DFT results

Y2IrSi2, (100) film, about 13 Å thick (on the ordered crystal's own axes); DFT-PBEsol; E$_{vac}$ − E$_{F}$: 3.41 eV
Ni$_{3}$Rh (P6$_{3}$/mmc, No. 194), (0001) face, 4.1 Å thick film; DFT-PBEsol; E$_{vac}$ − E$_{F}$: 5.18 eV
Ni$_{2}$SeTe$_{2}$ (P-1, No. 2), (001) face, 5.0 Å thick film; HSEsol; E$_{vac}$ − E$_{F}$: 5.08 eV
AgGe$_{3}$Sr (I4mm, No. 107), (100) face, 9.1 Å thick film; DFT-r2SCAN; E$_{vac}$ − E$_{F}$: 3.74 eV
N$_{4}$Nb$_{2}$VZr (Imm2, No. 44), (100) face, 5.9 Å thick film; r2SCAN+SOC; E$_{vac}$ − E$_{F}$: 3.73 eV
AsKRb$_{2}$ (P6$_{3}$/mmc, No. 194), (11-20) face, 14.6 Å thick film; DFT (LDA); E$_{vac}$ − E$_{F}$: 2.66 eV
AlLaSi$_{2}$ (P-3m1, No. 164), (11-20) face, 10.4 Å thick film; BEEF-vdW; E$_{vac}$ − E$_{F}$: 3.80 eV
CoSnY (Pnma, No. 62), (100) face, 14.4 Å thick film; HISS+SOC (remark: doubtful: this k-mesh is coarse for a metal); E$_{vac}$ − E$_{F}$: 4.38 eV
Cu$_{6}$MnPt$_{2}$ (C2/m, No. 12), (100) face, 21.0 Å thick film; DFT-PBEsol (remark: not the ground state); E$_{vac}$ − E$_{F}$: 4.41 eV
CaY2O2 (I4/mmm), (100) surface, 5.8 Å film; DFT (LDA); E$_{vac}$ − E$_{F}$: 2.55 eV
Al$_{3}$Rh (P6$_{3}$/mmc, No. 194), (0001) face, 3.9 Å thick film; r2SCAN+rVV10; E$_{vac}$ − E$_{F}$: 3.45 eV
UPS (P4/nmm), (100) surface, 7.4 Å film; DFT-PBEsol; E$_{vac}$ − E$_{F}$: 3.99 eV
Hf$_{2}$Se$_{6}$Ta (R-3, No. 148), atomically thin sheet, 1L nanosheet; v2-sregTM; E$_{vac}$ − E$_{F}$: 5.01 eV
Nb3Au2 (I4/mmm), (110) surface, 7.2 Å film; DFT-HSE06; E$_{vac}$ − E$_{F}$: 4.63 eV
Cs$_{2}$NiRh$_{2}$S$_{4}$, thin film exposing the (110) face, thickness: approx. 8 Å, indexing: ordered cell, substitution: O for outermost S; DFT-r2SCAN (remark: doubtful); E$_{vac}$ − E$_{F}$: 2.43 eV
Cr$_{2}$W, thin film exposing the (001) face, t ≈ 13 Å, outermost Cr atoms replaced with Mn; DFT-r2SCAN; E$_{vac}$ − E$_{F}$: 3.86 eV